Simulation summary

Task: estimate the r2SCAN+rVV10 result for rhombohedral Sn$_{3}$(PO$_{4}$)F$_{3}$ in R3, No. 146.
Answer: magnetic moment 0.00 μB/atom